| crystal | symmetry | system | functional | net magnetization [μB/atom] |
|---|---|---|---|---|
| MnAu2Ag6 | P-1 | uniaxial strain ∥ [100]: +2%, transverse dimensions constant | GGA-PBEsol | 0.47 |
| MgMoF6 | P-31c | +1.6% isotropic strain within the (0001) plane | HSE | 0.25 |
| Fe5Ge | P-3m1 | ferromagnetic | LDA+SOC | 1.58 |
| Co2Ag3Cu3 | Amm2 | - | r²SCAN | 0.43 |